rocksalt ILi was studied in DFT-LDA, where its zone-centre transverse optical phonon frequency equals 169 cm-1. When it is measured, the zone-centre TO phonon is 144 cm⁻¹ (NaCl structure).